DFT results

At the LDA level, VReTe4 [P-6m2] (at 0.5 GPa) shows an electronic density of states near the Fermi level (within about 0.2 eV) of 0.729 states/eV per atom, an electron spin polarization in an energy window around E_F of -29.26 % and a largest single-site spin moment (m_max) of 0.674 Bohr magnetons.

At the PBEsol+D3(BJ) level, Sb4Se2STe3 [Cm] (+1.5% biaxial strain in the (010) plane) (remark: doubtful: the average over energy may be far from the value at the Fermi level itself, and can even change the other way) shows an electronic density of states near the Fermi level (within about 0.2 eV) of 0.164 states/eV per atom.

According to LAK, PtPdNi2 [C2/m] has an electronic density of states near the Fermi level (within about 0.2 eV) of 0.429 states/eV per atom, an avg. Fermi velocity v_F of 5.943 10⁵ m/s, an electron spin polarization in an energy window around E_F of -32.23 % and a largest single-site spin moment (m_max) of 1.061 Bohr magnetons.

According to r²SCAN, WP [Fm-3m] has an electronic density of states near the Fermi level (within about 0.2 eV) of 0.986 states/eV per atom and an avg. Fermi velocity v_F of 5.539 10⁵ m/s.

According to vdW-DF2, Co2SiGe [P4/mmm, #123] (under uniaxial strain of -1% in the [110] direction) has an electronic density of states near the Fermi level (within about 0.2 eV) of 0.704 states/eV per atom, an avg. Fermi velocity v_F of 3.279 10⁵ m/s, an electron spin polarization in an energy window around E_F of -45.65 % and a largest single-site spin moment (m_max) of 0.613 Bohr magnetons.

According to revPBE, Sn [P63/mmc] (remark: doubtful) has an electronic density of states near the Fermi level (within about 0.2 eV) of 0.051 states/eV per atom.

According to PBEsol, Tl2CO [P3m1, #156] has an electronic density of states near the Fermi level (within about 0.2 eV) of 0.223 states/eV per atom and an avg. Fermi velocity v_F of 4.325 10⁵ m/s.

According to PBE, Ga2AsSb [P-4m2, #115] (remark: doubtful: the k-mesh, or the interpolation on it, may be too coarse) has an electronic density of states near the Fermi level (within about 0.2 eV) of 0.370 states/eV per atom.

According to PBEsol, PtNi3SiGe3 [Pm, #6] (under uniaxial strain of -1.6% in the [001] direction) has an electronic density of states near the Fermi level (within about 0.2 eV) of 0.295 states/eV per atom, a ΔE vs. the undeformed cell of 1.569 meV per atom and a tension-positive uniaxial stress of -2.244 GPa.

At the LAK level, Ge2SiC [R3m, #160] shows an electronic density of states near the Fermi level (within about 0.2 eV) of 0.301 states/eV per atom and an avg. Fermi velocity v_F of 7.528 10⁵ m/s.

At the PBEsol level, BaMoS3 [P6_3/mmc, #194] (-0.8% isotropic strain within the (11-20) plane) shows an electronic density of states near the Fermi level (within about 0.2 eV) of 0.430 states/eV per atom, an electron spin polarization in an energy window around E_F of 67.81 %, a largest single-site spin moment (m_max) of 1.014 Bohr magnetons, a ΔE vs. the undeformed cell of 1.215 meV per atom and an average in-plane normal stress (+ tensile, − compressive) of -0.986 GPa.

According to PBE, LaSc2AlN4 [I-4m2, #119] (lattice fixed to that of InSc2AlN4) has an electronic density of states near the Fermi level (within about 0.2 eV) of 0.112 states/eV per atom.

At the PBE level, Hf2N [P4_2/mnm, #136] (+1.2% isotropic strain within the (110) plane) shows an electronic density of states near the Fermi level (within about 0.2 eV) of 0.423 states/eV per atom.

According to PBE+D3(BJ), AgBiBr4 [R-3m, #166] (remark: doubtful) has an electronic density of states near the Fermi level (within about 0.2 eV) of 0.465 states/eV per atom.

According to r²SCAN, TiSi [Cmmm, #65] has an electronic density of states near the Fermi level (within about 0.2 eV) of 0.523 states/eV per atom.

At the PBEsol level, Cd5Al3 [Amm2, #38] shows an electronic density of states near the Fermi level (within about 0.2 eV) of 0.366 states/eV per atom.

According to PBE+D3(BJ), PbHgO2 [Pmma, #51] (lattice fixed to that of PbCdO2) has an electronic density of states near the Fermi level (within about 0.2 eV) of 0.209 states/eV per atom.

According to LDA, Pd2IrNiGe2 [P-6m2, #187] has an electronic density of states near the Fermi level (within about 0.2 eV) of 0.501 states/eV per atom.

At the PBEsol level, BaSb2 [C2/m, #12] shows an electronic density of states near the Fermi level (within about 0.2 eV) of 0.430 states/eV per atom, an avg. Fermi velocity v_F of 4.860 10⁵ m/s and a relative energy vs. the P21/m polymorph of 83.28 meV per atom.

At the SCAN level, CaGa2Sb2 [R-3m] shows an electronic density of states near the Fermi level (within about 0.2 eV) of 0.061 states/eV per atom.

According to r²SCAN, Ag3In4 [Amm2] has an electronic density of states near the Fermi level (within about 0.2 eV) of 0.342 states/eV per atom.

At the PBE level, WVS4 [P-6m2, #187] shows an electronic density of states near the Fermi level (within about 0.2 eV) of 0.276 states/eV per atom, an electron spin polarization in an energy window around E_F of -41.08 % and a largest single-site spin moment (m_max) of 0.907 Bohr magnetons.

According to PBEsol, WAs [I41md] (on the lattice of TaAs) has an electronic density of states near the Fermi level (within about 0.2 eV) of 0.685 states/eV per atom and an avg. Fermi velocity v_F of 3.834 10⁵ m/s.

At the LDA level, Cs2TlNiF6 [Fm-3m, #225] (at 15 GPa) shows an electronic density of states near the Fermi level (within about 0.2 eV) of 0.139 states/eV per atom, an electron spin polarization in an energy window around E_F of 96.50 % and a largest single-site spin moment (m_max) of 0.987 Bohr magnetons.